Within DFT-PBE, the (100) facet of ordered Hf0.75Zr0.25N [Imm2] (6.2 Å film) is found to have a work function of 3.28 eV.
Within HSE03, the (110) facet of KBiS2 [P4/mmm] (8.9 Å film) (remark: doubtful: the step to a band edge, which was taken from another method's bands, may not hold here) is found to have a work function of 4.27 eV.
Within r2SCAN+rVV10, the (010) facet of Ru2PtNi [C2/m] (5.4 Å film) is found to have a work function of 4.86 eV.
Within DFT-PBE, the (100) facet of PtHgPb4 [I422] (7.6 Å film) is found to have a work function of 3.80 eV.
Within DFT-PBEsol, the (110) surface of AuIn [P4/mmm] (15.6 Å film) is found to have a work function of 4.35 eV.
Within DFT-PBEsol, the (110) facet of Fe2CoAu [Pmmm] (8.5 Å film) is found to have a work function of 5.01 eV.
Within DFT-r2SCAN, the (100) surface of AgCuAl [I4mm] (7.9 Å film) is found to have a work function of 4.08 eV.
Within DFT-PBEsol, the (010) facet of ordered NbAs0.5P0.5 [Imm2] (5.1 Å film) is found to have a work function of 4.46 eV.
The (110) facet of alpha-Sn [Fd-3m] (18.8 Å film, hydrogen-capped) was studied in DFT-PBE (remark: doubtful), where its work function equals 4.51 eV.
Within WC, the (10-10) facet of hexagonal Na3Sb (9.3 Å film) is found to have a work function of 3.11 eV.
Within DFT (LDA), the (100) surface of Cu2Sb-type MnAlGe [P4/nmm] (7.7 Å film) is found to have a work function of 4.61 eV.
The (0001) facet of Mn3Sn [P63/mmc] (6.5 Å film) was studied in DFT-PBE, where its work function equals 4.27 eV.
Within PBE+D3(BJ), an ultrathin sheet of BiTaS4 [Cm] (4 layers) is found to have a work function of 6.11 eV.
Within DFT-r2SCAN, an ultrathin sheet of MoPI [P63mc] (1 layer) (remark: doubtful) is found to have a work function of 4.94 eV.
A thin (111)-oriented layer of Ag3Au (about 7 Å thick, with Cd for the outermost Ag) was studied in DFT-PBEsol, where its work function equals 4.28 eV.
The (001) surface of B20 CoGe [P213] (4.6 Å film) was studied in DFT-PBEsol, where its work function equals 4.63 eV.
Within DFT-PBEsol, the (010) surface of TaNbP2 [Pc] (14.1 Å film) is found to have a work function of 4.07 eV.
Within MS2, the (110) facet of W5Mo2 [C2/m] (12.9 Å film) is found to have a work function of 4.59 eV.
Within DFT-r2SCAN, the (100) surface of LiMnAs [P4/nmm] (9.6 Å film) (remark: not the ground state; doubtful) is found to have a work function of 3.46 eV.
Experimentally, SrRuO3 (Pnma) has a work function of 4.95 eV. Within DFT-PBEsol, the (001) facet of orthorhombic SrRuO3 (8.3 Å film) is found to have a work function of 4.54 eV.
The (100) surface of ThSb2 [P4/nmm] (4.4 Å film) was studied in DFT-r2SCAN, where its work function equals 5.10 eV.
Within DFT-PBEsol, a thin (110)-oriented layer of GeNiSi (about 8 Å thick, with Ti for the outermost Si) is found to have a work function of 4.18 eV.
Measurements on the (001) surface of Ag (Fm-3m) find a work function of 4.64 eV (fcc, single crystal, (001) face). The (001) facet of Ag [Fm-3m] (8.3 Å film) was studied in DFT-PBE, where its work function equals 4.16 eV.
Within DFT-PBE, the (11-20) facet of SrPtAs [P63/mmc] (8.6 Å film) is found to have a work function of 3.64 eV.